A neutral N vacancy in BaPtN in P42/mmc (24-atom cell, from the pure elements) was studied in DFT-PBEsol, where its E_form equals 2.3 eV.

Within DFT-PBEsol, LaMg2Pd2 in I4/mmm is found to have an average DOS within approximately ±0.2 eV of the Fermi level of 0.468 states/eV per atom, an arithmetic mean of the Voigt and Reuss shear moduli of 19.21 GPa, a VRH Young's modulus of 53.15 GPa, an elastic stiffness c11 of 94.84 GPa, an elastic stiffness c12 of 63.47 GPa and an elastic stiffness c13 of 63.11 GPa.

Within DFT-PBEsol, Al3Co3Hf2Ru3Zr in Imm2 is found to have an average DOS within approximately ±0.4 eV of the Fermi level of 0.259 states/eV per atom, an arithmetic mean of the Voigt and Reuss shear moduli of 104.1 GPa, a VRH Young's modulus of 266.2 GPa, a highest Γ-point phonon frequency of the simulation cell of 328.8 cm^-1, a ΔE_mix vs. F-43m HfRuCoAl and F-43m ZrRuCoAl of 0.260 meV per atom and a ν_VRH of 0.279.

FeHf5Mn4 in P4/mmm was studied in DFT-r2SCAN, where its average DOS within approximately ±0.2 eV of the Fermi level equals 1.218 states/eV per atom, its spin polarisation near the Fermi level equals -48.36 % and its largest local magnetic moment (spin contribution) equals 3.299 μ_B.

Au2GaSrZn in F222 was studied in MGGAC, where its average DOS within approximately ±0.4 eV of the Fermi level equals 0.438 states/eV per atom.

Neutral yttrium on the zinc site in RuYZn4 in F-43m (24-atom cell, from the pure elements) was studied in SOGGA11, where its E_form equals 1.4 eV.

Within BEEF-vdW, a (110) slab of AgCo5Ti4 in P4/mmm (6.3 Å film) (remark: doubtful: it includes the strain energy of another functional's geometry) is found to have a surface formation energy of 1.9 J/m2.

Within DFT-r2SCAN, tungsten incorporated on the silicon sublattice in Nb5Si3 in P63/mcm (8.33% W) is found to have an average DOS within approximately ±0.4 eV of the Fermi level of 0.616 states/eV per atom.

Within DFT-HSE06, BaCuS2 in P4/mmm is found to have an average volume per atom of 24 Å³/atom.

A (010) slab of Au3GeLa in Cm (13.0 Å film) was studied in DFT-PBEsol, where its calculated electronic band gap equals 0.0 eV.

Within r²SCAN-L, Sn substituting for Ga (next to 6 Ga, 1 Rh, 4 Ru and 3 Sc) in ScRu2RhGa4 in R-3m (1 in 16) is found to have an average DOS within approximately ±0.4 eV of the Fermi level of 0.380 states/eV per atom.

A neutral missing zinc atom in BaCaSb2Zn in Cmc21 (30-atom cell, from the pure elements) was studied in DFT-r2SCAN, where its E_form equals 1.7 eV.

Within MACE-MPA-0 (machine-learned potential), yttrium incorporated on the tantalum sublattice in 1T-S2Ta (1 in 9) (remark: doubtful: it includes the strain energy of another functional's geometry) is found to have a substitutional energy of -1.3 eV.

A neutral N vacancy in Ta2NbV3N6 in P-6 (36-atom cell, from the pure elements) was studied in PET-MAD-S 1.6 (machine-learned potential), where its E_form equals 3.0 eV.

Tantalum incorporated on the molybdenum sublattice (site 1 of 3) in Mo3S3Te5V in P1 (1 in 6) was studied in r²SCAN+rVV10, where its average DOS within approximately ±0.4 eV of the Fermi level equals 0.440 states/eV per atom.

A (100) slab of CdCl4K2 in C2/m (11.5 Å film) was studied in r²SCAN+D3(BJ), where its surface formation energy equals 0.3 J/m2.